{"formula": "Li4Ta3W4Re3N16(101) surface", "sg": "Amm2", "xc": "PBEsol", "remark": "may be polar", "surface energy [J/m2]": 2.4}
{"formula": "Cu2MgTe2", "sg": "P-3m1", "xc": "r²SCAN", "volume [Å³/atom]": 22}
{"formula": "ordered In0.5Ga0.5Te0.5Se0.5", "sg": "Pnma", "xc": "the study of doping limits (r2SCAN+rVV10, against HSE06's band edges)", "p-type doping limit above the valence-band top [eV]": -0.73, "n-type doping limit below the conduction-band bottom [eV]": -0.20}
{"formula": "CuRu2O6", "sg": "P321", "xc": "r²SCAN", "volume [Å³/atom]": 10}